Formula & System & Theory & Remark & Formation plus migration energy for long-range diffusion, from the lowest-energy site, charge state +1 [eV] \\
\hline
interstitial H in amorphous In-Ga-Zn oxide (In:Ga:Zn = 1:2:1) & 171-atom sample no. 8, Fermi level at the conduction band minimum, against ½H2 & r²SCAN & a learned potential made the glass; the activation energy is too high, to judge by measurements & 0.20 \\
interstitial H in amorphous In-Zn oxide (In:Zn = 1:3) & 153-atom sample no. 4, Fermi level at the conduction band minimum, against ½H2 & DD-PBE0 & a learned potential made the glass; the activation energy is too high, to judge by measurements & 0.45 \\